{"formula": "Cs2AsCl5", "sg": "#107", "xc": "r2SCAN+rVV10", "net moment [μB/atom]": 0.00}
{"formula": "MgCdS2", "sg": "#156", "xc": "r2SCAN meta-GGA", "net moment [μB/atom]": 0.00}
{"formula": "Zr3Sn", "sg": "#139", "xc": "r2SCAN meta-GGA", "net moment [μB/atom]": 0.00}
{"formula": "Li3Au2I5", "sg": "#20", "xc": "r2SCAN meta-GGA", "net moment [μB/atom]": 0.00}
{"formula": "PbSc2Br8", "sg": "P2", "xc": "rev-vdW-DF2", "net moment [μB/atom]": 0.00}
{"formula": "Ba2GeTe4", "sg": "P21/m", "xc": "r2SCAN meta-GGA", "net moment [μB/atom]": 0.00}
{"formula": "PdHBr", "sg": "P3m1", "xc": "r2SCAN+rVV10", "net moment [μB/atom]": 0.00}
{"formula": "KTh2Se4S2", "sg": "#71", "xc": "r2SCAN+rVV10", "net moment [μB/atom]": 0.00}
{"formula": "Na3BO3", "sg": "#44", "xc": "DFT (PBEsol)", "net moment [μB/atom]": 0.00}
{"formula": "Ag2ZnTeI2", "sg": "#186", "xc": "r2SCAN+rVV10", "net moment [μB/atom]": 0.00}
{"formula": "IBr2Cl", "sg": "P21/m", "xc": "rev-vdW-DF2", "net moment [μB/atom]": 0.00}
{"formula": "AlGeVO6", "sg": "C2", "xc": "r2SCAN meta-GGA", "net moment [μB/atom]": 0.00}
{"formula": "Li4MgGa", "sg": "#191", "xc": "r2SCAN meta-GGA", "net moment [μB/atom]": 0.00}
{"formula": "LiRaF3", "sg": "#194", "xc": "r2SCAN meta-GGA", "net moment [μB/atom]": 0.00}
{"formula": "Lu2SiCl2", "sg": "#166", "xc": "r2SCAN+D4", "net moment [μB/atom]": 0.00}
{"formula": "WP2", "sg": "C2/m", "xc": "r2SCAN meta-GGA", "net moment [μB/atom]": 0.00}
{"formula": "Hf2Pb", "sg": "#139", "xc": "DFT (PBEsol)", "net moment [μB/atom]": 0.00}
{"formula": "Re4Tc", "sg": "P63/mmc", "xc": "r2SCAN meta-GGA", "net moment [μB/atom]": 0.00}
{"formula": "CdBrF", "sg": "#62", "xc": "r2SCAN meta-GGA", "net moment [μB/atom]": 0.00}
{"formula": "α-ZnP2O6", "sg": "C2/c", "xc": "r2SCAN meta-GGA", "net moment [μB/atom]": 0.00}
{"formula": "La4BC5", "sg": "#65", "xc": "r2SCAN meta-GGA", "net moment [μB/atom]": 0.00}
{"formula": "NaReN2", "sg": "P63/mmc", "xc": "r2SCAN meta-GGA", "net moment [μB/atom]": 0.00}
{"formula": "benitoite-type BaTiSi3O9", "xc": "r2SCAN meta-GGA", "net moment [μB/atom]": 0.00}
{"formula": "KCd(NO2)3", "sg": "R3", "xc": "r2SCAN meta-GGA", "net moment [μB/atom]": 0.00}
{"formula": "TlScMo2O8", "sg": "#164", "xc": "r2SCAN+rVV10", "net moment [μB/atom]": 0.00}
{"formula": "CaMgZnN2", "sg": "#156", "xc": "r2SCAN meta-GGA", "net moment [μB/atom]": 0.00}
{"formula": "LiHf6Be22", "sg": "#225", "xc": "r2SCAN meta-GGA", "net moment [μB/atom]": 0.00}
{"formula": "CaNH", "sg": "P4/nmm", "xc": "rev-vdW-DF2", "net moment [μB/atom]": 0.00}
{"formula": "TmIrSn", "sg": "P-62m", "xc": "r2SCAN meta-GGA", "remark": "4f moments left out", "net moment [μB/atom]": 0.00}
{"formula": "KSr2Cu2", "sg": "#187", "xc": "r2SCAN meta-GGA", "net moment [μB/atom]": 0.00}
{"formula": "V2FeBe3", "sg": "#194", "xc": "r2SCAN meta-GGA", "net moment [μB/atom]": 0.00}
{"formula": "RbAl3Te5", "sg": "#8", "xc": "r2SCAN+rVV10", "net moment [μB/atom]": 0.00}